Simulation summary

According to transition-state theory on HSE06-D3(BJ)//r2SCAN+rVV10, the reaction C4H9S* → C4H8 + S* + H* at a full inhibitor layer of butanethiol (bound by BuSH → C4H9S* + H*; 0.8 per nm²) on amorphous HfO2 with no terminating surface groups (slab cell with a surface area of 1.19 nm²) (remark: r2SCAN+rVV10 missed its lab check on layers' densities and losses; one patch of a glass that a learned potential made) has an Arrhenius activation energy in the forward direction at 250 °C of 2.53 eV, a 250 °C rate constant in the forward direction, as log10(k/s⁻¹) of -10.9, a log10 of the back-reaction rate constant in s⁻¹ at 250 °C of -5.6, an Arrhenius activation energy for product desorption into the gas phase at 250 °C of 0.58 eV and a lg(k_des/s⁻¹) for gaseous product desorption, T = 250 °C of 10.8.